DFT results

* Cu2HgIn2S5 [Cm], (010) surface, 5.9 Å film: r2SCAN E_vac − E_VBM 4.87 eV
* O3 Sr1 Tc1 [C2/m], (100) face, film thickness 6.1 Å: HLE17 E_vac − E_VBM 4.75 eV
* As4 B1 Ga2 In1 [R3m], (11-20) face, film thickness 7.8 Å: r2SCAN E_vac − E_VBM 5.07 eV
* As1 Cu1 Se2, (100)-cut slab, approximately 8 Å thick, indexed in the unit cell of the ordered structure: HSE06 E_vac − E_VBM 5.33 eV
* InAlPAs [Pmn21], (100) surface, 10.2 Å film: PBEsol E_vac − E_VBM 5.35 eV
* BaMg2O3 [Immm], (100) surface, 3.5 Å film: PBEsol E_vac − E_VBM 4.29 eV
* Ca1 Ga2 N4 Si1 [I-42m], (100) face, film thickness 9.8 Å: LDA E_vac − E_VBM 5.56 eV
* MgHgTe2 [Pmn21], (100) surface, 11.5 Å film: HISS+SOC E_vac − E_VBM 5.80 eV
* Li1 N3 [R-3m], (11-20) face, film thickness 8.1 Å: sX-LDA E_vac − E_VBM 6.69 eV
* As2 Na5 Rb1 [Immm], (010) face, film thickness 4.5 Å: PBEsol E_vac − E_VBM 2.67 eV
* HgZn2S3 [Imm2], (100) surface, 5.8 Å film: EV93 E_vac − E_VBM 5.54 eV
* Ca3SnSe4, (110) film, about 12 Å thick ({100} on the underlying cubic axes): PBEsol E_vac − E_VBM 4.05 eV
* Ag2 Ge1 S2 Se1 [Cmc2₁], (100) face, film thickness 11.8 Å: PBEsol E_vac − E_VBM 5.47 eV
* Na2ZrSe3 [C2/m], (010) surface, 17.9 Å film: PBEsol E_vac − E_VBM 5.69 eV
* Ba1 Ir1 O5 [P-1], (001) face, film thickness 13.2 Å: HSE06 E_vac − E_VBM 5.34 eV
* LuVO4 [P2/c], (001) surface, 5.1 Å film: r2SCAN E_vac − E_VBM 7.82 eV
* Cu2GeS2Se [Imm2], (010) surface, 22.4 Å film: HISS E_vac − E_VBM 5.54 eV
* Cd3 Mg2 Se2 Te3 [Cm], (010) face, film thickness 4.5 Å: r2SCAN E_vac − E_VBM 6.01 eV
* Ag1 Br2 Cs1, (100)-cut slab, ≈10 Å thick, Ag → Au substitution at the outermost Ag sites: PBEsol+D3(BJ) E_vac − E_VBM 5.57 eV
* Ge1 N2 O1 Ti1 [Cc], (010) face, film thickness 6.0 Å: r2SCAN E_vac − E_VBM 5.56 eV
* gamma-CuI [F-43m], (110) surface, 12.6 Å film: HSE06 E_vac − E_VBM 5.60 eV; vs experimental value: CuI (F-43m): ionisation energy = 5.2 eV
* La2GeI2 [P-3m1], sheet, 1 layer: HSE06+D3(BJ) E_vac − E_VBM 5.19 eV
* HgBi2 [P-3m1], (11-20) surface, 9.0 Å film: r²SCAN+D4 E_vac − E_VBM 4.26 eV
* Al3 As3 In1 Sb1 [P3m1], (11-20) face, film thickness 8.3 Å: r2SCAN E_vac − E_VBM 5.36 eV
* Li2 Na2 P2 Sr1 [R-3m], (11-20) face, film thickness 11.1 Å: rev-vdW-DF2 E_vac − E_VBM 3.75 eV
* CdHg4S2Se3 [I-4m2], (100) surface, 8.5 Å film: LDA E_vac − E_VBM 5.67 eV
* Al4 Ga1 N5 [I-4], (100) face, film thickness 13.9 Å: PBEsol E_vac − E_VBM 5.71 eV
* MgLu2TiO6 [R-3], (11-20) surface, 5.4 Å film: r²SCAN+rVV10 E_vac − E_VBM 6.47 eV
* Au1 Na1 O2 [Cmcm], (100) face, film thickness 9.0 Å: PBEsol E_vac − E_VBM 4.55 eV
* CdSiP₂ chalcopyrite, (110) face, film thickness 18.0 Å: PBEsol E_vac − E_VBM 5.49 eV
* P2 Pd1 S6 [C2], free-standing 2D crystal, 2 ML: v2-sregTM E_vac − E_VBM 6.27 eV
* Ag2 In2 S5 Zn1 [Cm], (010) face, film thickness 4.0 Å: PBEsol+D3 E_vac − E_VBM 5.56 eV